Computed values

[r2SCANh] SnGeSi6 [P-42m], -1.2% equibiaxial strain in (001): calculated min. direct gap = 0.608 eV
[HSE06+D3(BJ)] Pt4Se3S5 [P3m1] (remark: doubtful: it relaxed to a cell whose proportions differ from the given one's by over 8%): calculated min. direct gap = 0.715 eV
[HSE06] B4P3Sb [Amm2], +0.75% uniaxial deformation along [001]: calculated min. direct gap = 1.259 eV
[HSE06] ScAlN2 [R-3m], under 4 GPa pressure: calculated min. direct gap = 3.821 eV
[PBEsol] AgCuMgSnTe4 [I-4] (remark: doubtful: the gap is so narrow that the bands may be crossed or inverted): calculated min. direct gap = 0.025 eV
[PBE0] MoCl6 [P-31m], under 2 GPa pressure: calculated min. direct gap = 2.434 eV
[HSE06] Pb5SnTe6 [C2/m], +2.25% biaxial (100) strain at constant perpendicular cell length: calculated min. direct gap = 0.955 eV
[DD-RSH-CAM] Ba2CaSe3 [P-3m1]: calculated min. direct gap = 3.693 eV
[HISS] HfZr2S2Se4 [P3m1]: calculated min. direct gap = 2.064 eV
[WC] AgZnVO4 [I-4], -0.8% biaxial strain in the (100) plane: calculated min. direct gap = 2.353 eV
[HISS] CuGaSTe [I212121]: calculated min. direct gap = 1.886 eV, mh* (harmonic average over directions) = 0.300 m0
[B1WC] ScAgTe2 [P-3m1]: calculated min. direct gap = 1.738 eV
[HSE06] Al4PAs3 [R3m], +2% equibiaxial strain in (0001): calculated min. direct gap = 2.492 eV
[DSH] ScBrI2 [C2/m], under 6 GPa pressure: calculated min. direct gap = 2.556 eV
[PBEsol] CaHgI2 [R-3m]: calculated min. direct gap = 3.114 eV
[HSE06] LaYSe3 [Pnma]: calculated min. direct gap = 2.854 eV, mh* (harmonic average over directions) = 0.433 m0
[HISS] VRu2Ga [Fm-3m] (remark: doubtful): calculated min. direct gap = 1.601 eV
[DSH] ScAl2N3 [P-6m2], +1.5% [1-100] uniaxial strain, lateral dimensions fixed: calculated min. direct gap = 3.939 eV
[M05-2X] RbGaPH [P63mc], constrained to the RbAlPH lattice: calculated min. direct gap = 4.804 eV
[PBEsol] double perovskite MgLa2TiO6: calculated min. direct gap = 3.257 eV
[GLLB-SC] zinc-blende CdTe [F-43m], +1% uniaxial strain along [111], other dimensions held: calculated min. direct gap = 1.270 eV [expt.: unstrained CdTe (zincblende, F-43m): band gap 1.43 eV (298 K)]
[r2SCAN] YSc6GaN8 [Cmmm]: calculated min. direct gap = 0.662 eV
[HSE06] Na2TiTeO6 [Fm-3m]: calculated min. direct gap = 3.583 eV, median photon energy of the optical transitions = 9.295 eV
[MS2] Be4IrIn [F-43m]: calculated min. direct gap = 0.635 eV